According to HSE06-D3(BJ)//r2SCAN+rVV10, the reaction O-H* + Si3H8 → O-SiH2(SiH3)* + SiH4 (first ligand exchange) on amorphous SiO2 surface with 4.1 OH groups per square nanometer (simulation cell of area 1.45 nm²) (remark: not checked against measurements; one patch of a glass that a learned potential made) has an E_ads before reaction (negative = bound) of -0.85 eV, an energy of the separated products relative to the separated reactants of -1.12 eV, an energy of reaction with all products still adsorbed, relative to the isolated reactants of -1.31 eV and a desorption energy E_des of the gaseous product of 0.20 eV.